Formula	Case	Method	Remark	Energy relative to the bulk rutile (P42/mnm) phase [meV per cation]	Energy of the crystal that it was cut from relative to the bulk rutile (P42/mnm) phase [meV per cation]
free-standing TiO2(110) (α-PbO2-type parent phase, Pbcn, No. 60, thickness of 4 cation layers)	clean slab, indexed to a 4.5 × 5.5 × 4.9 Å bulk cell	r2SCAN on r2SCAN+rVV10 geometries	not checked against measurements; these methods wrongly put other TiO2 phases below rutile	298.5	-19.5